DFT results

DFT-HSE06 gives Ca<sub>2</sub>NiAu<sub>3</sub>Ga<sub>4</sub> (P-4m2) ((100) in-plane biaxial strain of +1.2%) a cell volume per atom of 20 Å³ per atom.
mBEEF gives CS<sub>2</sub> (Pnma) a calculated bandgap energy of 3.6 eV.
r2SCAN+rVV10 predicts that C<sub>7</sub>H<sub>5</sub>Br<sub>2</sub>NO<sub>2</sub> (P-1) (uniaxial ε_[001] = -3%, ε<sub>⊥</sub> = 0) has a directional harmonic mean hole mass ⟨1/m<sub>h</sub>*⟩⁻¹ of 2.463 m0, an elastic strain energy of 0.788 meV atom⁻¹ and a σ<sub>uniaxial</sub> (tensile > 0) of -0.774 GPa.
MACE-MPA-0 (machine-learned potential) gives AgAuPbO<sub>2</sub> (C2/c) a Hill shear modulus of 12.98 GPa, an isotropic Young's modulus in the Voigt–Reuss–Hill (VRH) scheme of 35.18 GPa, a Poisson's ratio from the Hill-averaged bulk and shear moduli of 0.355, a polycrystalline longitudinal sound velocity of 2.438 km s⁻¹, a shear sound speed (polycrystalline) of 1.155 km s⁻¹ and a θ<sub>D</sub> from elastic constants of 146.1 K.
r2SCAN+D3(BJ) predicts that ordered Sn<sub>0.75</sub>Si<sub>0.25</sub>SSe (P2/m) (remark: doubtful) has a directional harmonic mean hole mass ⟨1/m<sub>h</sub>*⟩⁻¹ of 0.513 m0.
DFT (LDA) predicts that CoI<sub>3</sub> (C2/m) has a directional harmonic mean hole mass ⟨1/m<sub>h</sub>*⟩⁻¹ of 1.270 m0.
DFT-PBEsol predicts that ordered Ga<sub>0.25</sub>Al<sub>0.75</sub>Sb<sub>0.25</sub>P<sub>0.25</sub>As<sub>0.5</sub> (Imm2) (Imm2 ordering, 50% unlike pairs) has a ΔE relative to the Amm2 configuration of 15.42 meV atom⁻¹.
PET-MAD-S 1.6 (machine-learned potential) predicts that ordered In<sub>0.6</sub>Al<sub>0.4</sub>Sb<sub>0.6</sub>P<sub>0.4</sub> (C2/m) has a lowest zone-center optical phonon frequency (negative if imaginary) of 43.27 1/cm.
DFT-r2SCAN predicts that CrNi<sub>3</sub> (Pmmm) ((001) in-plane biaxial strain of +0.5%) has a density of electronic states g(E) within roughly 0.2 eV on either side of the Fermi level of 1.069 states/eV per atom, an average Fermi velocity of 2.421 10⁵ m/s, a near-E<sub>F</sub> spin polarization of 41.14 %, a largest local magnetic moment (spin contribution) of 2.517 μ_B, an elastic strain energy of 1.428 meV atom⁻¹ and a mean in-plane normal stress in the tension-positive convention of 2.605 GPa.
EAM (force field) predicts that CoNi<sub>12</sub>Ag<sub>3</sub> (P4/mmm) has a cell volume per atom of 12 Å³ per atom.
vdW-DF3-opt2 predicts that Pt<sub>2</sub>In<sub>3</sub> (P-3m1) (uniaxial ε_[0001] = -4.5%, ε<sub>⊥</sub> = 0) has a density of electronic states g(E) within roughly 0.2 eV on either side of the Fermi level of 0.237 states/eV per atom.
DFT-r2SCAN gives CuInHf<sub>2</sub>O<sub>6</sub> (R3) (remark: doubtful) a directional harmonic mean hole mass ⟨1/m<sub>h</sub>*⟩⁻¹ of 4.714 m0.
PBEsol+SOC gives EuPd (Cmcm) a largest local magnetic moment (spin contribution) of 6.467 μ_B and a maximum magnitude of the site-projected orbital moment of 0.524 μ_B.
DFT-HSE06 gives Rb<sub>3</sub>CrTe<sub>4</sub> (I-43m) (under biaxial strain of -1.5% in the (001) plane, other dimensions fixed) a net spin moment of 0.1 μB per atom.
DFT-HSE06 gives Co<sub>3</sub>Ag<sub>2</sub>Cu<sub>2</sub> (C2/m) a net spin moment of 0.9 μB per atom.
HSE06+D3(BJ) gives SbS (F-43m) a calculated bandgap energy of 0.0 eV.